- Ni4 Rh1(100) in I4/m, #87, slab thickness = 8.4 Å: r²SCAN average DOS within approximately ±0.2 eV of the Fermi level 1.076 states/eV per atom, spin polarisation in the vicinity of the Fermi level -71.46 %, maximum atom-resolved spin moment 0.970 μB
- Ag3 Al1(112̄0) in P6̄m2, #187, slab thickness = 4.3 Å: AM05 (remark: doubtful) average DOS within approximately ±0.2 eV of the Fermi level 0.543 states/eV per atom
- Rh3 Sn1(100) in I4/mmm, #139, slab thickness = 5.9 Å: r2SCAN+rVV10 average DOS within approximately ±0.2 eV of the Fermi level 0.974 states/eV per atom
- ScPdNiGa in F-43m, (110) surface, 8.7 Å film: r²SCAN average DOS within approximately ±0.2 eV of the Fermi level 0.562 states/eV per atom
- Co1 Ir3(100) in Imm2, #44, slab thickness = 4.0 Å: vdW-DF-C09 average DOS within approximately ±0.2 eV of the Fermi level 1.859 states/eV per atom, spin polarisation in the vicinity of the Fermi level -15.61 %, maximum atom-resolved spin moment 1.838 μB
- Ru1 V2(101̄1) in P3̄m1, #164, slab thickness = 10.7 Å: HSE12s average DOS within approximately ±0.2 eV of the Fermi level 0.636 states/eV per atom
- Nb5 Ru3 in P4/mmm, #123: MS-B86bl average DOS within approximately ±0.2 eV of the Fermi level 1.091 states/eV per atom
- Sc5 Se4 Si1(100) in I4/m, #87, slab thickness = 8.6 Å: HSEsol average DOS within approximately ±0.2 eV of the Fermi level 0.387 states/eV per atom
- V1 W1, thin (100)-oriented layer, ca. 8 Å thick, outermost vanadium exchanged for zirconium: GGA-PBEsol average DOS within approximately ±0.2 eV of the Fermi level 1.178 states/eV per atom
- Al1 Si1 Y1(101̄0) in P6̄2m, #189, slab thickness = 18.1 Å: r²SCAN average DOS within approximately ±0.2 eV of the Fermi level 0.458 states/eV per atom
- Mg4IrRh3 in R-3m: optB88-vdW average DOS within approximately ±0.2 eV of the Fermi level 0.722 states/eV per atom
- Al1 Hf1 Ni1 Pd1(101̄0) in P3̄m1, #164, slab thickness = 10.8 Å: GGA-PBEsol average DOS within approximately ±0.2 eV of the Fermi level 0.635 states/eV per atom
- BaSrIn, (110) film, about 14 Å thick, with Na for the outermost Ba: r²SCAN average DOS within approximately ±0.2 eV of the Fermi level 1.307 states/eV per atom
- NiCuAl in Cmcm, (001) surface, 9.5 Å film: WC average DOS within approximately ±0.2 eV of the Fermi level 0.434 states/eV per atom
- Cu1 Nb1 Sn1(010) in Pnma, #62, slab thickness = 5.8 Å: optB88-vdW average DOS within approximately ±0.2 eV of the Fermi level 0.672 states/eV per atom
- Ta2NbWC3 in R3m, (11-20) surface, 7.7 Å film: HISS average DOS within approximately ±0.2 eV of the Fermi level 0.408 states/eV per atom
- C3 Nb3 Zr1(112̄0) in R3m, #160, slab thickness = 6.3 Å: HSE average DOS within approximately ±0.2 eV of the Fermi level 0.541 states/eV per atom
- S1 Sb4 Sc5(110) in I4/mmm, #139, slab thickness = 5.7 Å: r²SCAN average DOS within approximately ±0.2 eV of the Fermi level 0.407 states/eV per atom
- Co1 Ga3 Ni2(110) in P4/mmm, #123, slab thickness = 8.0 Å: r²SCAN average DOS within approximately ±0.2 eV of the Fermi level 0.546 states/eV per atom
- Mo3 V4(0001) in R3̄m, #166, slab thickness = 6.2 Å: DFT-LDA average DOS within approximately ±0.2 eV of the Fermi level 1.510 states/eV per atom
- Al3 Ca3 Ge2 Pd1 in P6̄2m, #189: WC (remark: doubtful) average DOS within approximately ±0.2 eV of the Fermi level 0.408 states/eV per atom
- ZrOsAs in P-62m, (10-10) surface, 11.3 Å film: HSE average DOS within approximately ±0.2 eV of the Fermi level 0.352 states/eV per atom
- Ca2Ga3Al in Cm, (010) surface, 4.5 Å film: DFT-LDA (remark: doubtful) average DOS within approximately ±0.2 eV of the Fermi level 0.888 states/eV per atom
- Fe1 Pd1 Pt4(110) in P4/mmm, #123, slab thickness = 3.9 Å: vdW-DF2 average DOS within approximately ±0.2 eV of the Fermi level 1.522 states/eV per atom, spin polarisation in the vicinity of the Fermi level -3.67 %, maximum atom-resolved spin moment 3.216 μB
- Hf2MoSi2 in P4/mbm, (100) surface, 6.6 Å film: r²SCAN average DOS within approximately ±0.2 eV of the Fermi level 0.845 states/eV per atom
- Co5 Fe6 Ni1(101̄0) in P3̄m1, #164, slab thickness = 10.3 Å: DFT-LDA average DOS within approximately ±0.2 eV of the Fermi level 0.941 states/eV per atom, spin polarisation in the vicinity of the Fermi level -64.65 %, maximum atom-resolved spin moment 2.966 μB
- Nb1 Pd1(101) in P4/mmm, #123, slab thickness = 6.9 Å: GGA-PBEsol (remark: doubtful) average DOS within approximately ±0.2 eV of the Fermi level 1.060 states/eV per atom
- Co1 Ni2 Pt1(110) in P4mm, #99, slab thickness = 5.5 Å: HSEsol average DOS within approximately ±0.2 eV of the Fermi level 0.318 states/eV per atom, spin polarisation in the vicinity of the Fermi level -20.43 %, maximum atom-resolved spin moment 2.396 μB
- Ba1 Ca4 Sr8, thin (100)-oriented layer, thickness t ≈ 7 Å (ordered-cell indices), Na substitution at the outermost Ca sites: BLYP (remark: doubtful) average DOS within approximately ±0.2 eV of the Fermi level 0.682 states/eV per atom
- In2 La3 Mg3 Pd1, thin (101̄0)-oriented layer, thickness t ≈ 13 Å (ordered-cell indices), Sn substitution at the outermost In sites: MS0 average DOS within approximately ±0.2 eV of the Fermi level 0.868 states/eV per atom
- Sc3NiAl3Si2 in P-62m, (10-10) surface, 5.7 Å film: HSE average DOS within approximately ±0.2 eV of the Fermi level 0.319 states/eV per atom
- Ba2 Ga2 Sr1 Zn2(112̄0) in R3̄m, #166, slab thickness = 9.0 Å: GGA-PBEsol average DOS within approximately ±0.2 eV of the Fermi level 0.862 states/eV per atom